When tetragonal TiPtAl2 in P4/mmm is calculated with TM, the formation energy from the elements is -0.69 eV per atom.
We ran PET-OMAD-S (machine-learned potential) on Cd3Hg3Se2Te3S in Cm and found that its K0 is 46 GPa.
When Sr3Ca3SnS8 in R-3m (-1.5% uniaxial strain along [11-20]) is calculated with r2SCAN+D3(BJ)-ATM, the strain energy per atom is 1.380 meV atom⁻¹ and the uniaxial stress σ (positive in tension) is -1.139 GPa.
We ran PBEsol on tetragonal LiRu2B2 in P4/mbm and found that its formation energy from the elements is -0.35 eV per atom.
When tetragonal KNa2SbO4 in I-42m is calculated with r²SCAN, the volumetric mass density is 3.477 g cm⁻³, the mean NN distance is 2.102 Å, the unit cell dimension a is 5.885 Å, the length of lattice vector c is 7.468 Å and the average distance from the K site to its 8 nearest neighbors is 2.953 Å.
We ran LDA on tetragonal AlZrZn2 in P4/mmm and found that its DOS within ~0.2 eV of EF is 0.468 states/eV per atom and its Fermi velocity averaged over the Fermi surface is 5.852 10⁵ m/s.
When Ti3NbNi2 in P4/mmm is calculated with optB86b-vdW, the DOS within ~0.2 eV of EF is 1.300 states/eV per atom.
We ran HSE06 on rhombohedral Zn3S2Se in R3m and found that its computed smallest direct gap is 2.749 eV.
When trigonal BGaAlP3 in P3m1 is calculated with HSE06, the computed bandgap energy is 1.75 eV.
We ran HSE06 on monoclinic Al4Se3O2 in C2/m and found that its DOS within ~0.2 eV of EF is 0.175 states/eV per atom.
We ran HSE06 on tetragonal ZrZnAg in I4mm and found that its DOS within ~0.2 eV of EF is 0.711 states/eV per atom and its Fermi velocity averaged over the Fermi surface is 4.870 10⁵ m/s.
We ran DD-PBE0 on KTlS5 in Cm (on the lattice of RbTlS5) and found that its computed smallest direct gap is 3.196 eV.